DFT results

r2SCAN+U predicts that monoclinic Na2Ce(CO3)(PO4) (space group P21/m) has a conduction-band effective mass along b of 23 m_0. r2SCAN gives orthorhombic BaW2O6(TeO3) (space group Pnma) a conduction-band effective mass along b of 7.4 m_0, an electron effective mass along a of 33 m_0 and a c-axis electron effective mass of 39 m_0. r2SCAN+rVV10 gives monoclinic Cs2TcBr2Cl4 (space group C2/m) a conduction-band effective mass along b of 7.5 m_0. r2SCAN+rVV10 gives TlPb2InCl8 (space group P2/m) an electron effective mass along a direction 4° from [101] of 0.39 m_0, an electron effective mass along a direction 6° from [10−1] of 1.2 m_0 and a conduction-band effective mass along b of 11 m_0. r2SCAN+rVV10 predicts that InCrS3 (space group P21/m) has a conduction-band effective mass along b of 0.67 m_0, a me* along [10−1] of 0.71 m_0 and an electron effective mass along a direction 17° from [101] of 23 m_0. r2SCAN+rVV10 gives hexagonal AlPo (space group P63/mmc) an in-plane (ab) electron effective mass of 0.34 m_0 and a c-axis electron effective mass of 0.42 m_0. r2SCAN predicts that rhombohedral RbBrF6 (space group R-3) has an in-plane (ab) electron effective mass of 9.0 m_0 and a c-axis electron effective mass of 6.1 m_0. r2SCAN+U gives TlPbUCl6 (space group P-31c) an in-plane (ab) electron effective mass of 2.1 m_0 and a c-axis electron effective mass of 3.0 m_0.